LiSnBr3 (#161), (11-20) face, 7.2 Å film by HSE06 => calculated band gap 3.8 eV
ordered Na0.5Li0.5TiIrSn (#115) by HSE06 => calculated band gap 1.8 eV
TiMo3Ga2C2 (#156), (11-20) face, 4.5 Å film by r²SCAN => mean distance to the nearest neighbour 2.190 Å, distance between the film's outermost nuclei 3.347 Å, shortest distance between two atoms 1.977 Å
Zr3Al2O (#213), (001) face, 5.5 Å film by PBEsol => electron affinity 3.5 eV
niobium monoxide (NbO) (#221) by r²SCAN => lattice constant a 4.217 Å, density 7.233 g/cm³, mean distance to the nearest neighbour 2.109 Å, mean distance from O to its 4 nearest neighbours 2.109 Å [experimental value: a = 4.211 Å (X-ray diffraction), density 7.3 g/cm³ (X-ray)]
BeCu2SiTe4 (#121), Se_Te center, 1 in 16 by r²SCAN => substitution energy -0.4 eV
Ti2CrCo (#225) by PBEsol => density of states within about 0.4 eV of the Fermi level 1.069 states/eV per atom, spin polarisation near the Fermi level -26.69 %, largest spin moment on one atom 0.567 μB
Na4In3RhSe8 (#166) by MGGAC => calculated band gap 1.4 eV
BaNiGa2 (Cmcm) by r²SCAN => density of states within about 0.2 eV of the Fermi level 0.562 states/eV per atom
Ba3LaIn4 (#123) by PBEsol => volume 35 Å³/atom
LaNiSnSi (#63), (001) face, 8.6 Å film by PBEsol => surface energy 1.1 J/m2
PtNiSi (#129), Ge_Si center, 1 in 8 by MACE-MPA-0 (machine-learned potential) => substitution energy 0.8 eV
WPtNi2 (#119) by PBEsol => density of states within about 0.4 eV of the Fermi level 0.663 states/eV per atom
TiAl3N4 (#139), Al_Ti⁰ center, 40-atom cell by PBEsol => density of states within about 0.4 eV of the Fermi level 0.231 states/eV per atom
zirconium disulfide (ZrS2) (#166) by optB86b-vdW => electron effective mass 0.52 m_e
CrPt2 (Fmmm), neutral B interstitial, 36-atom cell by PBEsol (remark: doubtful: it relaxed to a cell whose proportions differ from the given one's by over 8%) => density of states within about 0.4 eV of the Fermi level 0.732 states/eV per atom, net spin moment of the cell 0.048 μB, largest spin moment on one atom 2.062 μB